| formula | symmetry | case | theory | Seebeck coefficient at 900 K and a hole concentration of 10¹⁹ cm⁻³ in the constant relaxation time approximation [μV/K] | m*_cond (10¹⁹ holes/cm³, 900 K) [mₑ] | Nv*K* (p-type, 10¹⁹ cm⁻³, 900 K) | maximum p-type power factor at 900 K (τ = 10 fs) [μW/(cm K²)] | maximum p-type power factor along the best axis at 900 K (τ = 10 fs) [μW/(cm K²)] | thermoelectric power factor (PF) anisotropy ratio, best/worst axis, with hole doping optimised for the best axis (T = 900 K) |
|---|---|---|---|---|---|---|---|---|---|
| BaPbHf2O6 | R3 | temperature: 900, bands: hse06, doping: 19 | Boltzmann transport at a constant relaxation time (r²SCAN's bands fitted to HSE06's, with spin-orbit coupling) | 594 | 1.54 | 3.2 | 67.1 | 69.7 | 1.1 |